First-principles data

| compound | symmetry | theory | volume by a learned potential, on a structure that it relaxed and DFT didn't [Å³ per atom] | formation energy by a learned potential, on a structure that it relaxed and DFT didn't [eV per atom] | energy above rivals by a learned potential, on a structure that it relaxed and DFT didn't [meV per atom] |
|---|---|---|---|---|---|
| Cd2Hf3Se8 | P4332 | a learned potential, on a structure that the potential relaxed and DFT didn't | 26.54 | -1.197 | 107 |